Computed values

Q: What does DD-PBE0 on HSE06 geometries give for a defect pair of a substitutional Si impurity and a substitutional Be impurity in carbon (space group Fd-3m, #227) (charge -1, spin 1/2, about C3v symmetry, nucleus: C with 4 C at 1.52 to 1.55 Å, 2.66 Å from the atom with the most spin, mean of 3 alike)?
A: The A_iso(¹³C) is 9.62 MHz, the dipolar part of the ¹³C hyperfine interaction, (A∥ − A_iso)/2 is 1.77 MHz and the integrated spin magnetization in the atom's Voronoi volume is 0.013 electrons.

Task: estimate the DD-PBE0 on HSE06 geometries result for a defect pair of Ga replacing Si and F replacing C in 4H-carborundum (4H polytype, charge +1, spin 1/2, on the hexagonal site of Si and the quasi-cubic site of C, about C1 symmetry, nucleus: C with 4 Si at 1.85 to 1.89 Å, 1.85 Å from the atom with the most spin) (remark: this charge is never the stable one).
Answer: A_iso(¹³C) 3.80 MHz, dipolar part of the ¹³C hyperfine interaction, (A∥ − A_iso)/2 3.55 MHz and integrated spin magnetization in the atom's Voronoi volume 0.036 electrons